Compound & Method & Remark & Adsorption energy from the free atom (negative if bound) [eV] \\
\hline
single Mo adatom on the Cu_0.75Pd_0.25 top layer of Cu(100) & RPBE & the same calculation in r2SCAN+rVV10 missed its lab check on metal adatoms; the added element's arrangement is assumed & -2.263 \\
a single Mo adatom on one layer of pseudomorphic Ta on Mo(110) & DFT-PBEsol & the same calculation in r2SCAN+rVV10 missed its lab check on metal adatoms; the added element's arrangement is assumed & -5.296 \\